First-principles data

the bcc-Ta Σ25(710) STGB with tilt axis [001] was studied in r²SCAN (remark: not checked against measurements), where its work of decohesion to relaxed, pristine free surfaces equals 4.37 J/m^2 and its bulk W_sep on the GB planes equals 5.55 J/m^2.
the Σ51 (551)[1-10] symmetric tilt grain boundary in bcc W was studied in r²SCAN (remark: not checked against measurements; may depend on the cell's size), where its work of decohesion to relaxed, pristine free surfaces equals 5.10 J/m^2.
the Σ11 (110) twist grain boundary in fcc Al was studied in r²SCAN (remark: not checked against measurements), where its work of decohesion to relaxed, pristine free surfaces equals 1.51 J/m^2 and its bulk W_sep on the GB planes equals 2.20 J/m^2.
Within r²SCAN, the Σ53 (6-41)[11-2] symmetric tilt grain boundary in diamond-cubic Si (remark: not checked against measurements; may depend on the cell's size) is found to have a work of decohesion to relaxed, pristine free surfaces of 2.82 J/m^2.
Within r²SCAN, the (21-32) twin boundary in Mg-type Hf (remark: not checked against measurements; may depend on the cell's size; the boundary is a wide layer) is found to have a work of decohesion to relaxed, pristine free surfaces of 3.22 J/m^2.
Within r²SCAN, the (-212) twin interface in monoclinic HfO2 (remark: not checked against measurements; may depend on the cell's size) is found to have a work of decohesion to relaxed, pristine free surfaces of 1.90 J/m^2.
the Σ29 (423)[11-2] symmetric tilt grain boundary in diamond-cubic Ge was studied in r²SCAN (remark: not checked against measurements; a lower structure may exist; may depend on the cell's size), where its work of decohesion to relaxed, pristine free surfaces equals 1.68 J/m^2.
Within r²SCAN, the Σ43 (335)[1-10] symmetric tilt grain boundary in fcc Ag (remark: not checked against measurements; a lower structure may exist; may depend on the cell's size) is found to have a work of decohesion to relaxed, pristine free surfaces of 1.65 J/m^2.
Within r²SCAN, the Σ5 (310)[001] symmetric tilt grain boundary in rock-salt HfN (remark: not checked against measurements; a lower structure may exist) is found to have a work of decohesion to relaxed, pristine free surfaces of 2.53 J/m^2.
the (11-24) twin boundary of WC-structured MoP was studied in r²SCAN (remark: not checked against measurements), where its work of decohesion to relaxed, pristine free surfaces equals 3.48 J/m^2 and its bulk W_sep on the GB planes equals 5.31 J/m^2.
Within r²SCAN, the (11-25)[1-100] symmetric tilt grain boundary in hcp Re (remark: not checked against measurements) is found to have a work of decohesion to relaxed, pristine free surfaces of 5.39 J/m^2 and a bulk W_sep on the GB planes of 7.22 J/m^2.